First-principles data

With HSE12s, we obtain for a (001) film of MgPd2As (about 8 Å thick (on the ordered crystal's own axes), with Cd for the outermost Mg) an electronic density of states near the Fermi level (within about 0.2 eV) of 0.375 states/eV per atom.

Calculations on Pd$_4$Cu$_5$ (#139) with GGA-PBEsol yield an electronic density of states near the Fermi level (within about 0.2 eV) of 0.558 states/eV per atom, a modulus of rigidity (Hill average) of 52.80 GPa, a Young's modulus (Voigt–Reuss–Hill average) of 144.5 GPa, a stiffness matrix element C11 of 268.6 GPa, a stiffness matrix element C12 of 116.4 GPa and a stiffness matrix element C13 of 167.0 GPa.

With r²SCAN, we obtain for MnFe$_3$PtNi$_3$ (#44) an electronic density of states near the Fermi level (within about 0.2 eV) of 0.598 states/eV per atom, a spin polarisation near the Fermi level of -54.10 % and a largest local magnetic moment (spin contribution) of 3.699 μ_B.

With r²SCAN, we obtain for the (11-20) surface of Sc4InBiN2 (P-6m2) (6.6 Å film) an electronic density of states near the Fermi level (within about 0.2 eV) of 0.716 states/eV per atom.

With GGA-PBEsol, we obtain for a VP$_4$(001) slab (#12) (film thickness 19.5 Å) an electronic density of states near the Fermi level (within about 0.2 eV) of 0.374 states/eV per atom.

With r²SCAN, we obtain for the (10-10) surface of V2W (P63/mmc) (12.7 Å film) an electronic density of states near the Fermi level (within about 0.2 eV) of 0.852 states/eV per atom.

With GGA-PBEsol, we obtain for a BaSc$_2$As$_2$(101) slab (#139) (film thickness 4.2 Å) an electronic density of states near the Fermi level (within about 0.2 eV) of 1.556 states/eV per atom.

Calculations on a (001)-cut slab of Ca$_4$LaSe$_5$ (roughly 15 Å in thickness, a {100} face of the cubic parent, outermost calcium substituted with zinc) with HSE yield an electronic density of states near the Fermi level (within about 0.2 eV) of 0.117 states/eV per atom.

Calculations on Cs$_2$BiF$_6$ (#225) with HSE yield an electronic density of states near the Fermi level (within about 0.2 eV) of 0.522 states/eV per atom.

With r2SCAN+rVV10, we obtain for a Mn$_3$Si$_4$(101) slab (#139) (film thickness 8.5 Å) an electronic density of states near the Fermi level (within about 0.2 eV) of 0.391 states/eV per atom, a spin polarisation near the Fermi level of -35.10 % and a largest local magnetic moment (spin contribution) of 3.688 μ_B.

With r2SCAN+rVV10, we obtain for a Co$_2$PtNi$_3$Al$_6$(100) slab (#10) (film thickness 12.2 Å) an electronic density of states near the Fermi level (within about 0.2 eV) of 0.384 states/eV per atom, a spin polarisation near the Fermi level of -9.30 % and a largest local magnetic moment (spin contribution) of 1.318 μ_B.

With r²SCAN, we obtain for a Ni$_2$As(111) slab (#225) (film thickness 15.6 Å) an electronic density of states near the Fermi level (within about 0.2 eV) of 0.806 states/eV per atom.